r2SCAN ΔSCF on r2SCAN+rVV10 geometries run on bare Cu(111) slab, surface Cu atom (bonded to 9 Cu, and to C and Fe of the adsorbate; level with the adsorbate-free surface's top heavy atom; one of 2 alike) beside reacted Fe(CO)5 (split into C4FeO4 (on Cu) and CO (on Cu)), areal coverage of 1.14 per square nanometer (remark: its lab check passed, but had no case like this; other products may be lower) finished: Cu 2p3/2 core-level binding energy relative to EF (calibrated against one experimental peak) = 932.96 eV, Cu 2p3/2 BE shift from the substrate signal = 0.16 eV, Cu 2p3/2 CLS in the initial-state approximation, relative to the substrate peak = 0.23 eV, final-state contribution to the Cu 2p3/2 core-level shift relative to the substrate peak = -0.07 eV